AgV2O6 (P-1), (11-1) facet / r2SCAN / surface energy 0.52 J/m²
Hf3N (R-3c), (11-23) facet / r2SCAN+rVV10 / surface energy 2.32 J/m²